Relaxed structures from a DFT study of these cases:
- (tert-butyl)(dimethylamino)dimethylsilane adsorbed on bare W(110)
- the reaction SiMe2(tBu)(NMe2) → C8H20NSi* + H* (by C-H scission; SiMe2(tBu)(NMe2) = (tert-butyl)(dimethylamino)dimethylsilane) on bare W(110)
- the reaction SiMe2(tBu)(NMe2) → SiMe2(tBu)* + NMe2* (SiMe2(tBu)(NMe2) = (tert-butyl)(dimethylamino)dimethylsilane) on bare W(110)

They can include metastable forms and reference structures, such as a clean host or a free molecule. Learned potentials proposed many of the starting structures, and made any amorphous part.

A slab (C8H21NSiW64), relaxed in r2SCAN+rVV10 with the first 32 atoms held:
95
Lattice="10.9511 0 0 -3.6504 10.3248 0 0 0 27.5" pbc="T T F"
W 0.913 1.291 6
W 3.65 1.291 6
W 6.388 1.291 6
W 9.126 1.291 6
W 0 3.872 6
W 2.738 3.872 6
W 5.476 3.872 6
W 8.213 3.872 6
W -0.913 6.453 6
W 1.825 6.453 6
W 4.563 6.453 6
W 7.301 6.453 6
W -1.825 9.034 6
W 0.913 9.034 6
W 3.65 9.034 6
W 6.388 9.034 6
W 0 0 8.235
W 2.738 0 8.235
W 5.476 0 8.235
W 8.213 0 8.235
W -0.913 2.581 8.235
W 1.825 2.581 8.235
W 4.563 2.581 8.235
W 7.301 2.581 8.235
W -1.825 5.162 8.235
W 0.913 5.162 8.235
W 3.65 5.162 8.235
W 6.388 5.162 8.235
W -2.738 7.744 8.235
W 0 7.744 8.235
W 2.738 7.744 8.235
W 5.476 7.744 8.235
W 0.912 1.289 10.479
W 3.653 1.291 10.474
W 6.389 1.291 10.473
W 9.126 1.291 10.479
W -0.002 3.872 10.47
W 2.739 3.873 10.478
W 5.461 3.883 10.491
W 8.208 3.874 10.474
W 1.838 6.444 10.485
W 4.564 6.447 10.485
W -0.911 6.452 10.472
W 7.3 6.45 10.472
W -1.824 9.033 10.481
W 0.914 9.033 10.476
W 3.648 9.036 10.472
W 6.389 9.037 10.476
W 5.473 0 12.635
W 8.217 0.008 12.645
W 1.813 2.558 12.613
W 4.547 2.566 12.634
W 7.303 2.566 12.62
W 10.029 2.576 12.643
W -1.816 5.165 12.624
W 0.892 5.153 12.625
W -0.005 7.748 12.639
W -2.727 7.751 12.636
W 2.738 7.763 12.633
W 5.493 7.774 12.603
W -0.909 10.316 12.648
W -0.001 0.003 12.65
W 6.391 5.174 12.673
W 3.647 5.156 12.761
H 6.594 4.42 14.766
H 2.49 7.345 14.882
H 1.22 5.361 14.992
H 3.98 2.467 15.197
N 3.334 5.417 15.212
H 6.303 6.172 15.161
H 1.977 3.78 15.348
H 4.225 7.35 15.359
C 3.265 6.862 15.517
C 2.013 4.845 15.568
C 6.291 5.15 15.556
C 4.361 2.801 16.173
Si 4.636 4.641 16.24
H 5.3 2.27 16.346
H 7.103 5.088 16.285
H 2.926 7.039 16.545
H 1.768 5.013 16.622
H 3.638 2.46 16.918
H 6.213 6.694 17.834
H 4.593 7.385 17.88
C 4.63 5.193 18.079
H 6.56 4.149 18.327
C 5.224 6.594 18.286
H 2.581 5.894 18.437
H 2.784 4.149 18.645
H 5.156 3.172 18.771
C 5.565 4.184 18.778
C 3.269 5.119 18.78
H 5.336 6.786 19.359
H 5.694 4.483 19.824
H 3.406 5.266 19.858

A slab (C8H21NSiW64), relaxed in r2SCAN+rVV10 with the first 32 atoms held:
95
Lattice="10.9511 0 0 -3.6504 10.3248 0 0 0 27.5" pbc="T T F"
W 0.913 1.291 6
W 3.65 1.291 6
W 6.388 1.291 6
W 9.126 1.291 6
W 0 3.872 6
W 2.738 3.872 6
W 5.476 3.872 6
W 8.213 3.872 6
W -0.913 6.453 6
W 1.825 6.453 6
W 4.563 6.453 6
W 7.301 6.453 6
W -1.825 9.034 6
W 0.913 9.034 6
W 3.65 9.034 6
W 6.388 9.034 6
W 0 0 8.235
W 2.738 0 8.235
W 5.476 0 8.235
W 8.213 0 8.235
W -0.913 2.581 8.235
W 1.825 2.581 8.235
W 4.563 2.581 8.235
W 7.301 2.581 8.235
W -1.825 5.162 8.235
W 0.913 5.162 8.235
W 3.65 5.162 8.235
W 6.388 5.162 8.235
W -2.738 7.744 8.235
W 0 7.744 8.235
W 2.738 7.744 8.235
W 5.476 7.744 8.235
W 0.912 1.289 10.479
W 3.653 1.291 10.474
W 6.389 1.291 10.473
W 9.126 1.291 10.479
W -0.002 3.872 10.47
W 2.74 3.874 10.478
W 5.462 3.883 10.491
W 8.208 3.874 10.474
W 1.838 6.444 10.485
W 4.564 6.447 10.485
W -0.911 6.452 10.472
W 7.3 6.451 10.472
W -1.824 9.033 10.481
W 0.913 9.033 10.476
W 3.648 9.036 10.471
W 6.389 9.037 10.476
W 5.474 -0.001 12.635
W 8.217 0.008 12.645
W 1.812 2.558 12.613
W 4.546 2.566 12.635
W 7.302 2.566 12.621
W 10.029 2.576 12.644
W -1.817 5.165 12.623
W 0.892 5.152 12.626
W -0.005 7.748 12.638
W -2.727 7.751 12.636
W 2.738 7.762 12.633
W 5.493 7.774 12.604
W -0.91 10.316 12.648
W -0.001 0.003 12.65
W 6.391 5.174 12.673
W 3.646 5.156 12.761
H 6.597 4.426 14.765
H 2.491 7.339 14.89
H 1.216 5.355 14.984
H 3.977 2.459 15.165
N 3.329 5.408 15.212
H 6.297 6.171 15.181
H 1.969 3.773 15.346
H 4.226 7.338 15.365
C 3.264 6.852 15.523
C 2.006 4.838 15.563
C 6.286 5.144 15.562
C 4.359 2.783 16.144
Si 4.63 4.623 16.234
H 5.297 2.25 16.314
H 7.094 5.074 16.295
H 1.757 5.01 16.617
H 2.928 7.025 16.552
H 3.633 2.433 16.883
H 6.214 6.644 17.873
H 4.598 7.346 17.893
C 4.618 5.152 18.08
H 6.542 4.097 18.326
C 5.216 6.548 18.305
H 2.572 5.861 18.44
H 2.762 4.111 18.62
H 5.132 3.122 18.754
C 5.545 4.132 18.773
C 3.253 5.075 18.773
H 5.309 6.733 19.382
H 5.671 4.419 19.823
H 3.385 5.205 19.854

A slab (C8H21NSiW64), relaxed in r2SCAN+rVV10 with the first 32 atoms held:
95
Lattice="10.9511 0 0 -3.6504 10.3248 0 0 0 27.5" pbc="T T F"
W 0.913 1.291 6
W 3.65 1.291 6
W 6.388 1.291 6
W 9.126 1.291 6
W 0 3.872 6
W 2.738 3.872 6
W 5.476 3.872 6
W 8.213 3.872 6
W -0.913 6.453 6
W 1.825 6.453 6
W 4.563 6.453 6
W 7.301 6.453 6
W -1.825 9.034 6
W 0.913 9.034 6
W 3.65 9.034 6
W 6.388 9.034 6
W 0 0 8.235
W 2.738 0 8.235
W 5.476 0 8.235
W 8.213 0 8.235
W -0.913 2.581 8.235
W 1.825 2.581 8.235
W 4.563 2.581 8.235
W 7.301 2.581 8.235
W -1.825 5.162 8.235
W 0.913 5.162 8.235
W 3.65 5.162 8.235
W 6.388 5.162 8.235
W -2.738 7.744 8.235
W 0 7.744 8.235
W 2.738 7.744 8.235
W 5.476 7.744 8.235
W 0.913 1.291 10.472
W 3.65 1.292 10.474
W 6.389 1.289 10.481
W 9.124 1.29 10.477
W 0.001 3.871 10.479
W 2.738 3.872 10.476
W 5.477 3.868 10.48
W 8.212 3.873 10.477
W -0.912 6.453 10.483
W 1.827 6.453 10.479
W 4.564 6.452 10.476
W 7.3 6.454 10.479
W -1.826 9.035 10.478
W 0.913 9.035 10.477
W 3.651 9.035 10.479
W 6.386 9.036 10.477
W 0.004 0.003 12.637
W -0.895 2.588 12.624
W 1.826 2.58 12.641
W 4.556 2.585 12.635
W -1.821 5.169 12.638
W 0.915 5.161 12.649
W 3.651 5.165 12.642
W 6.389 5.174 12.64
W -0.005 7.735 12.638
W 2.735 7.731 12.634
W 5.476 7.738 12.64
W 8.21 7.744 12.646
W -0.926 10.322 12.63
W 1.814 10.315 12.641
W 7.302 2.594 12.659
W 4.569 10.317 12.655
H 7.323 2.548 14.87
H 7.957 0.047 14.971
H 5.558 0.085 15.132
H 4.957 2.513 15.52
H 0.235 9.9 15.472
H 8.899 2.823 15.656
H 9.448 0.525 15.818
H 3.291 2 15.798
C 7.849 2.6 15.878
C 1.209 10.107 15.935
C 8.392 0.288 15.986
C 4.255 2.174 16.294
H 1.582 9.161 16.339
H 7.396 3.451 16.387
N 7.696 1.381 16.599
H 4.661 9.695 16.567
C 4.736 0.892 16.982
H 4.118 2.999 16.999
H 2.72 0.336 17.556
Si 6.432 1.161 17.793
C 3.699 0.468 18.031
H 6.132 3.594 18.32
H 3.108 9.049 18.29
H 0.315 9.845 18.506
H 3.584 1.222 18.814
C 3.242 9.995 18.819
C 6.398 2.689 18.868
H 4.283 10.054 19.145
H 7.373 2.852 19.333
H 5.664 2.568 19.668
H 2.617 9.956 19.715

A slab (C8H21NSiW64), relaxed in r2SCAN+rVV10 with the first 32 atoms held:
95
Lattice="10.9511 0 0 -3.6504 10.3248 0 0 0 27.5" pbc="T T F"
W 0.913 1.291 6
W 3.65 1.291 6
W 6.388 1.291 6
W 9.126 1.291 6
W 0 3.872 6
W 2.738 3.872 6
W 5.476 3.872 6
W 8.213 3.872 6
W -0.913 6.453 6
W 1.825 6.453 6
W 4.563 6.453 6
W 7.301 6.453 6
W -1.825 9.034 6
W 0.913 9.034 6
W 3.65 9.034 6
W 6.388 9.034 6
W 0 0 8.235
W 2.738 0 8.235
W 5.476 0 8.235
W 8.213 0 8.235
W -0.913 2.581 8.235
W 1.825 2.581 8.235
W 4.563 2.581 8.235
W 7.301 2.581 8.235
W -1.825 5.162 8.235
W 0.913 5.162 8.235
W 3.65 5.162 8.235
W 6.388 5.162 8.235
W -2.738 7.744 8.235
W 0 7.744 8.235
W 2.738 7.744 8.235
W 5.476 7.744 8.235
W 0.915 1.29 10.478
W 3.65 1.291 10.47
W 6.391 1.288 10.478
W 9.127 1.291 10.479
W -0.001 3.87 10.48
W 2.74 3.872 10.476
W 5.475 3.872 10.472
W 8.212 3.872 10.48
W -0.914 6.455 10.475
W 1.828 6.457 10.481
W 4.548 6.463 10.485
W 7.301 6.452 10.47
W -1.823 9.033 10.471
W 0.926 9.025 10.487
W 3.65 9.036 10.483
W 6.387 9.035 10.474
W 0.016 0.002 12.628
W 2.734 0.002 12.634
W 5.466 0.012 12.623
W -0.909 2.585 12.642
W 1.83 2.574 12.644
W 4.564 2.587 12.635
W 7.3 2.596 12.634
W 0.904 5.145 12.617
W 3.645 5.154 12.632
W 6.392 5.163 12.64
W 9.119 5.159 12.641
W -0.019 7.737 12.627
W 5.491 7.734 12.608
W 8.209 7.743 12.643
W 8.221 0.002 12.666
W 2.741 7.753 12.784
H 7.897 0.404 14.832
H 3.278 5.605 15.096
H 5.279 9.26 15.119
H 1.087 10.262 15.123
H 1.028 6.218 15.222
H 0.508 7.92 15.197
N 2.621 7.617 15.258
H 4.557 6.763 15.524
C 1.234 7.215 15.62
C 4.557 9.95 15.567
C 3.509 6.508 15.685
C 1.549 10.252 16.122
Si 3.025 9.121 16.231
H 8.745 0.196 16.328
H 5.499 0.955 16.338
H 3.343 6.251 16.737
H 1.088 7.185 16.705
H 0.756 9.973 16.821
H 5.57 8.776 17.841
H 4.871 7.163 17.971
C 3.388 8.785 18.091
H 7.713 0.557 18.271
C 4.785 8.191 18.325
H 2.359 6.888 18.516
H 6.02 0.309 18.709
H 1.336 8.318 18.709
C 3.364 10.185 18.74
C 2.352 7.932 18.832
H 5 8.183 19.4
H 3.654 10.094 19.792
H 2.575 7.944 19.905

A slab (C8H21NSiW64), relaxed in r2SCAN+rVV10 with the first 32 atoms held:
95
Lattice="10.9511 0 0 -3.6504 10.3248 0 0 0 27.5" pbc="T T F"
W 0.913 1.291 6
W 3.65 1.291 6
W 6.388 1.291 6
W 9.126 1.291 6
W 0 3.872 6
W 2.738 3.872 6
W 5.476 3.872 6
W 8.213 3.872 6
W -0.913 6.453 6
W 1.825 6.453 6
W 4.563 6.453 6
W 7.301 6.453 6
W -1.825 9.034 6
W 0.913 9.034 6
W 3.65 9.034 6
W 6.388 9.034 6
W 0 0 8.235
W 2.738 0 8.235
W 5.476 0 8.235
W 8.213 0 8.235
W -0.913 2.581 8.235
W 1.825 2.581 8.235
W 4.563 2.581 8.235
W 7.301 2.581 8.235
W -1.825 5.162 8.235
W 0.913 5.162 8.235
W 3.65 5.162 8.235
W 6.388 5.162 8.235
W -2.738 7.744 8.235
W 0 7.744 8.235
W 2.738 7.744 8.235
W 5.476 7.744 8.235
W 0.913 1.29 10.48
W 3.653 1.289 10.474
W 6.389 1.29 10.473
W 9.126 1.291 10.477
W 0 3.872 10.471
W 2.74 3.877 10.481
W 5.462 3.884 10.49
W 8.209 3.873 10.473
W 1.841 6.443 10.484
W 4.568 6.447 10.486
W -0.911 6.454 10.469
W 7.3 6.452 10.476
W -1.826 9.033 10.481
W 0.911 9.034 10.472
W 3.648 9.034 10.472
W 6.387 9.036 10.477
W 0 0.002 12.648
W 8.213 0.006 12.64
W 1.814 2.569 12.619
W 4.56 2.554 12.616
W 7.306 2.564 12.625
W 10.029 2.582 12.644
W -1.809 5.167 12.621
W 0.903 5.157 12.625
W 0.001 7.75 12.636
W -2.727 7.753 12.632
W 2.74 7.756 12.615
W 5.479 7.765 12.624
W -0.912 10.318 12.645
W 1.823 10.32 12.644
W 6.397 5.172 12.668
W 3.641 5.157 12.79
H 6.731 5.801 14.747
H 2.447 3.13 15.113
H 6.32 4.069 15.154
H 1.329 5.183 15.154
H 4.354 7.91 15.228
N 3.438 4.994 15.292
H 4.193 2.999 15.405
H 2.183 6.713 15.43
C 6.401 5.089 15.542
C 3.292 3.566 15.659
C 2.169 5.656 15.687
H 7.243 5.1 16.239
C 4.66 7.555 16.22
Si 4.808 5.701 16.283
H 5.627 8.015 16.438
H 3.086 3.451 16.729
H 1.973 5.538 16.759
H 3.934 7.944 16.939
H 6.344 3.586 17.848
H 4.698 2.969 17.96
C 4.842 5.161 18.128
C 5.377 3.736 18.332
H 6.828 6.116 18.285
H 2.772 4.577 18.574
C 5.854 6.127 18.781
H 3.082 6.309 18.759
H 5.492 7.157 18.79
C 3.517 5.314 18.883
H 5.517 3.553 19.404
H 6.016 5.824 19.821
H 3.689 5.165 19.955

A slab (C8H21NSiW64), relaxed in r2SCAN+rVV10 with the first 32 atoms held:
95
Lattice="10.9511 0 0 -3.6504 10.3248 0 0 0 27.5" pbc="T T F"
W 0.913 1.291 6
W 3.65 1.291 6
W 6.388 1.291 6
W 9.126 1.291 6
W 0 3.872 6
W 2.738 3.872 6
W 5.476 3.872 6
W 8.213 3.872 6
W -0.913 6.453 6
W 1.825 6.453 6
W 4.563 6.453 6
W 7.301 6.453 6
W -1.825 9.034 6
W 0.913 9.034 6
W 3.65 9.034 6
W 6.388 9.034 6
W 0 0 8.235
W 2.738 0 8.235
W 5.476 0 8.235
W 8.213 0 8.235
W -0.913 2.581 8.235
W 1.825 2.581 8.235
W 4.563 2.581 8.235
W 7.301 2.581 8.235
W -1.825 5.162 8.235
W 0.913 5.162 8.235
W 3.65 5.162 8.235
W 6.388 5.162 8.235
W -2.738 7.744 8.235
W 0 7.744 8.235
W 2.738 7.744 8.235
W 5.476 7.744 8.235
W 0.914 1.29 10.472
W 3.652 1.29 10.477
W 6.388 1.293 10.48
W 9.127 1.292 10.477
W -0.003 3.873 10.483
W 2.736 3.873 10.478
W 5.474 3.873 10.477
W 8.214 3.871 10.478
W -0.912 6.452 10.475
W 1.826 6.451 10.48
W 4.563 6.453 10.479
W 7.302 6.451 10.475
W -1.826 9.036 10.472
W 0.913 9.034 10.481
W 3.651 9.035 10.483
W 6.388 9.033 10.475
W 2.738 0.004 12.644
W 5.473 0 12.649
W 1.838 2.577 12.625
W 4.563 2.58 12.644
W 7.292 2.576 12.638
W 10.038 2.573 12.646
W 3.654 5.165 12.645
W 6.377 5.162 12.634
W 2.74 7.745 12.645
W 5.476 7.739 12.647
W -2.737 7.756 12.628
W 0.003 7.76 12.625
W 4.559 10.315 12.635
W 7.303 10.314 12.63
W 0.921 5.161 12.659
W 9.119 5.17 12.657
H 9.011 5.188 14.877
H 0.637 4.991 15.024
H -0.675 2.799 15.078
H 10.191 1.042 15.408
H -1.68 6.78 15.636
H 7.865 3.135 15.759
C -0.551 2.021 15.858
C -1.824 5.722 15.877
H 0.674 6.551 15.879
H 7.757 1.394 16.002
C 0.538 5.475 16.039
H 0.506 2.036 16.142
H 8.166 5.588 16.374
C 8.009 2.339 16.499
H 1.363 5.093 16.638
N -0.738 5.184 16.628
C 9.448 2.291 17.026
H 7.283 2.491 17.303
H 9.262 0.201 17.57
Si -1.002 3.938 17.831
C 9.571 1.143 18.036
H 1.376 3.233 18.196
H -0.353 1.016 18.386
H 7.658 4.726 18.464
C 0.595 3.73 18.775
H 8.932 1.301 18.91
C 8.598 4.523 18.98
H 0.983 4.698 19.102
H 8.901 5.436 19.497
H 0.418 3.127 19.668
H 8.39 3.764 19.738

A slab (C8H21NSiW64), relaxed in r2SCAN+rVV10 with the first 32 atoms held:
95
Lattice="10.9511 0 0 -3.6504 10.3248 0 0 0 27.5" pbc="T T F"
W 0.913 1.291 6
W 3.65 1.291 6
W 6.388 1.291 6
W 9.126 1.291 6
W 0 3.872 6
W 2.738 3.872 6
W 5.476 3.872 6
W 8.213 3.872 6
W -0.913 6.453 6
W 1.825 6.453 6
W 4.563 6.453 6
W 7.301 6.453 6
W -1.825 9.034 6
W 0.913 9.034 6
W 3.65 9.034 6
W 6.388 9.034 6
W 0 0 8.235
W 2.738 0 8.235
W 5.476 0 8.235
W 8.213 0 8.235
W -0.913 2.581 8.235
W 1.825 2.581 8.235
W 4.563 2.581 8.235
W 7.301 2.581 8.235
W -1.825 5.162 8.235
W 0.913 5.162 8.235
W 3.65 5.162 8.235
W 6.388 5.162 8.235
W -2.738 7.744 8.235
W 0 7.744 8.235
W 2.738 7.744 8.235
W 5.476 7.744 8.235
W 0.912 1.288 10.481
W 3.65 1.285 10.479
W 6.39 1.29 10.473
W 9.123 1.29 10.476
W 0.004 3.869 10.472
W 2.738 3.869 10.475
W 5.461 3.87 10.475
W 8.21 3.871 10.476
W 1.844 6.443 10.483
W 4.566 6.442 10.482
W -0.912 6.455 10.479
W 7.299 6.455 10.485
W -1.824 9.031 10.487
W 0.914 9.032 10.474
W 3.649 9.035 10.47
W 6.392 9.038 10.474
W -0.002 0.004 12.643
W 8.216 0.003 12.642
W -0.903 2.586 12.646
W 1.832 2.569 12.638
W 4.572 2.569 12.61
W 7.314 2.601 12.632
W -1.771 5.129 12.649
W 0.942 5.139 12.623
W 2.735 7.742 12.628
W 5.445 7.784 12.62
W -0.928 10.318 12.645
W 1.821 10.312 12.634
W 6.416 5.194 12.66
W -2.731 7.745 12.697
W 0.004 7.725 12.656
W 3.672 5.158 12.789
H -1.451 6.831 13.768
C 6.405 6.691 14.392
H 5.666 7.537 14.627
H 7.352 7.075 14.839
N 3.883 5.294 15.2
H 6.099 3.084 15.281
H 3.37 7.364 15.259
H 2 6.244 15.359
H 3.88 3.179 15.492
H 2.298 3.951 15.574
Si 5.643 5.526 15.687
C 3.029 6.412 15.681
H 7.522 3.949 15.829
C 3.35 4.062 15.847
C 6.442 3.859 15.969
H 6.14 8.486 16.53
H 3.05 6.484 16.773
H 3.434 4.124 16.939
H 8.024 6.753 16.872
H 6.259 3.517 16.993
H 4.504 8.167 17.109
C 5.559 7.965 17.295
C 5.887 6.467 17.356
C 7.394 6.343 17.666
H 7.7 5.311 17.842
H 5.813 8.427 18.256
C 5.126 5.829 18.527
H 4.045 5.962 18.452
H 5.328 4.76 18.622
H 7.615 6.912 18.577
H 5.442 6.302 19.464

A slab (C8H21NSiW64), relaxed in r2SCAN+rVV10 with the first 32 atoms held:
95
Lattice="10.9511 0 0 -3.6504 10.3248 0 0 0 27.5" pbc="T T F"
W 0.913 1.291 6
W 3.65 1.291 6
W 6.388 1.291 6
W 9.126 1.291 6
W 0 3.872 6
W 2.738 3.872 6
W 5.475 3.872 6
W 8.213 3.872 6
W -0.913 6.453 6
W 1.825 6.453 6
W 4.563 6.453 6
W 7.301 6.453 6
W -1.825 9.034 6
W 0.913 9.034 6
W 3.65 9.034 6
W 6.388 9.034 6
W 0 0 8.235
W 2.738 0 8.235
W 5.476 0 8.235
W 8.213 0 8.235
W -0.913 2.581 8.235
W 1.825 2.581 8.235
W 4.563 2.581 8.235
W 7.301 2.581 8.235
W -1.825 5.162 8.235
W 0.913 5.162 8.235
W 3.65 5.162 8.235
W 6.388 5.162 8.235
W -2.738 7.744 8.235
W 0 7.744 8.235
W 2.738 7.744 8.235
W 5.475 7.744 8.235
W 0.901 1.297 10.495
W 3.637 1.296 10.482
W 6.384 1.29 10.455
W 9.124 1.291 10.467
W 0.011 3.862 10.492
W 2.724 3.877 10.488
W 5.464 3.881 10.481
W 8.216 3.879 10.479
W -0.908 6.447 10.478
W 4.571 6.444 10.49
W 1.839 6.452 10.468
W 7.31 6.451 10.471
W -1.82 9.034 10.476
W 0.912 9.033 10.472
W 3.653 9.037 10.47
W 6.393 9.035 10.473
W 4.575 2.549 12.594
W 7.27 2.567 12.599
W 9.089 5.185 12.633
W -2.727 7.736 12.63
W 0 7.728 12.639
W 2.723 7.737 12.622
W 5.474 7.779 12.621
W -0.919 10.297 12.628
W 1.821 10.309 12.633
W 4.548 10.324 12.611
W 7.308 10.3 12.627
W 10.017 2.552 12.716
W 6.379 5.133 12.714
W 0.931 5.174 12.666
W 3.683 5.194 12.745
W 1.83 2.584 12.757
N 5.077 5.204 14.482
H 2.563 1.954 14.618
H 9.15 2.131 14.561
Si 0.462 3.696 14.842
H 5.099 7.347 14.77
H 4.951 3.109 14.915
C 1.862 2.464 15.346
C 9.817 2.698 15.276
C 5.207 6.399 15.333
C 5.189 4.062 15.407
H -0.561 6.666 15.451
H 1.916 6.383 15.557
H 9.115 3.38 15.757
H 6.208 3.969 15.802
H 6.179 6.414 15.837
H 1.425 1.625 15.89
H 10.115 1.913 15.976
H 2.567 3.001 15.982
H -1.666 5.47 16.117
H 4.406 6.441 16.082
H 4.5 4.186 16.252
C -0.696 5.955 16.27
C 0.463 4.965 16.355
C 1.769 5.75 16.436
H 2.635 5.088 16.522
H -0.76 6.526 17.205
H 1.759 6.393 17.325
C 0.314 4.14 17.644
H -0.647 3.627 17.702
H 1.106 3.397 17.761
H 0.372 4.817 18.504

A slab (C8H21NSiW64), relaxed in r2SCAN+rVV10 with the first 32 atoms held:
95
Lattice="10.9511 0 0 -3.6504 10.3248 0 0 0 27.5" pbc="T T F"
W 0.913 1.291 6
W 3.65 1.291 6
W 6.388 1.291 6
W 9.126 1.291 6
W 0 3.872 6
W 2.738 3.872 6
W 5.476 3.872 6
W 8.213 3.872 6
W -0.913 6.453 6
W 1.825 6.453 6
W 4.563 6.453 6
W 7.301 6.453 6
W -1.825 9.034 6
W 0.913 9.034 6
W 3.65 9.034 6
W 6.388 9.034 6
W 0 0 8.235
W 2.738 0 8.235
W 5.476 0 8.235
W 8.213 0 8.235
W -0.913 2.581 8.235
W 1.825 2.581 8.235
W 4.563 2.581 8.235
W 7.301 2.581 8.235
W -1.825 5.162 8.235
W 0.913 5.162 8.235
W 3.65 5.162 8.235
W 6.388 5.162 8.235
W -2.738 7.744 8.235
W 0 7.744 8.235
W 2.738 7.744 8.235
W 5.476 7.744 8.235
W 0.901 1.296 10.495
W 3.637 1.296 10.481
W 6.384 1.29 10.455
W 9.124 1.291 10.466
W 0.011 3.862 10.492
W 2.724 3.876 10.487
W 5.463 3.881 10.48
W 8.216 3.879 10.479
W -0.908 6.447 10.477
W 4.571 6.444 10.489
W 1.839 6.452 10.468
W 7.31 6.451 10.47
W -1.82 9.034 10.475
W 0.912 9.033 10.471
W 3.653 9.037 10.47
W 6.393 9.036 10.472
W 8.198 -0.001 12.61
W 4.575 2.55 12.593
W 7.269 2.568 12.599
W 9.09 5.185 12.634
W -2.727 7.737 12.629
W 0 7.728 12.638
W 2.722 7.737 12.621
W 5.475 7.779 12.62
W -0.919 10.298 12.628
W 1.821 10.31 12.633
W 7.308 10.3 12.626
W 10.016 2.553 12.716
W 6.379 5.134 12.714
W 0.931 5.174 12.667
W 3.683 5.194 12.744
W 1.831 2.584 12.755
N 5.076 5.215 14.481
H 2.57 1.957 14.617
H 9.155 2.116 14.561
Si 0.461 3.689 14.843
H 5.092 7.36 14.758
H 4.963 3.122 14.925
C 1.871 2.469 15.347
C 9.825 2.677 15.277
C 5.203 6.415 15.325
C 5.191 4.079 15.414
H -0.631 6.622 15.448
H 1.857 6.419 15.547
H 9.122 3.35 15.77
H 6.209 3.996 15.815
H 6.176 6.435 15.83
H 1.443 1.631 15.9
H 10.133 1.886 15.965
H 2.577 3.016 15.974
H 4.402 6.459 16.073
H -1.692 5.415 16.166
H 4.497 4.204 16.255
C -0.729 5.924 16.283
C 0.453 4.959 16.354
C 1.742 5.771 16.42
H 2.624 5.128 16.478
H -0.78 6.509 17.209
H 1.736 6.402 17.317
C 0.337 4.131 17.645
H -0.603 3.581 17.706
H 1.157 3.42 17.762
H 0.37 4.812 18.503
